First-principles data

We ran DD-RSH-CAM on Cl on O's site in C12H6Li2O4 (P21/c) (site 4e at 0.08 0.04 0.69) (remark: further charges may be stable) and found that its trap level Et − Ev (0/+) is 2.57 eV and its trap depth Ec − Et (0/+) is 1.92 eV.
We ran HSE06 hybrid DFT on interstitial H in Sr2TiO(PO4)2 (Cc) (remark: further charges may be stable) and found that its trap level Et − Ev (0/+) is 3.53 eV and its trap depth Ec − Et (0/+) is 1.00 eV.
We ran HSE06 hybrid DFT on a Sn self-interstitial in AgSnO(PO4) (C2/c) (remark: further charges may be stable) and found that its trap level Et − Ev (0/2+) is 2.24 eV and its trap depth Ec − Et (0/2+) is 0.96 eV.
We ran DD-RSH-CAM on a missing O atom in SnGeO4 (I41md) (site 8b at 0 0.19 0.73) (remark: further charges may be stable) and found that its trap level Et − Ev (0/2+) is 3.69 eV and its trap depth Ec − Et (0/2+) is 0.67 eV.